Simulation summary

| Compound | Symmetry | System | Method | Remark | Result | lab value |
|---|---|---|---|---|---|---|
| Tl2WCl6 (thallium tungsten chloride) | Fm-3m, no. 225 | (111) surface plane, slab thickness = 11.6 Å | r²SCAN+SOC | - | work function Φ 4.65 eV | - |
| MgZnO2 (magnesium zinc oxide) | P4/mmm, no. 123 | La(Mg), on 1 of 8 sublattice sites | GGA-PBEsol | doubtful | energy of substitution 1.44 eV | - |
| Hg2SeTe | Pmc2_1, no. 26 | (110) surface plane, slab thickness = 7.7 Å | GGA-PBEsol | - | γ_surf 0.13 J m⁻² | - |
| Ta-W compound TaW | - | (100)-oriented film, thickness ~11 Å, Mo replacing the outermost Ta atoms | GGA-PBE | - | N(E) within ~0.2 eV of EF 1.235 states/eV per atom | - |
| ZnTe | F-43m | - | GGA-PBEsol | doubtful | static relative permittivity 11.5 | static permittivity 9.7 (cubic, 298 K) |
| rutile TiO2 | P42/mnm | (100) surface, 9.2 Å film | GGA-PBEsol | - | CBM depth below vacuum 5.26 eV | TiO2 (rutile, P42/mnm): electron affinity 4 eV (single crystal, derived from Au barrier height, assuming effective mass 9 m0, Au Schottky barrier) |
| MgCdSe2 (magnesium cadmium selenide) | P3m1, no. 156 | (11-20) surface plane, slab thickness = 6.5 Å | GGA-PBE | - | CBM depth below vacuum 3.80 eV | - |
| CdS (cadmium sulfide) | - | (11-20)-oriented film, ca. 8 Å thick | HSE03 | - | CBM depth below vacuum 4.01 eV | - |
| Co2LiO2S2 | Cm, no. 8 | - | PET-OMat-S (machine-learned potential) | - | shear modulus (VRH average) 36.10 GPa; VRH Young's modulus 94.17 GPa; Poisson's ratio (Hill) 0.304 | - |
| HMn2N | R-3m, no. 166 | neutral Vac(H), 28-atom host supercell | r²SCAN | - | N(E) within ~0.4 eV of EF 0.498 states/eV per atom; spin polarisation in the vicinity of the Fermi level 5.88 %; M_tot per cell 40.24 μB; maximum atom-resolved spin moment 2.726 μB | - |
| TiAlGa2O6 (titanium aluminum gallium oxide) | R3, no. 146 | - | WC | - | N(E) within ~0.4 eV of EF 0.340 states/eV per atom; spin polarisation in the vicinity of the Fermi level 94.36 %; maximum atom-resolved spin moment 0.735 μB | - |
| CsMgBr3 | P63/mmc | - | PET-OMat-S (machine-learned potential) | - | average volume per atom 35.1 Å³ per atom | - |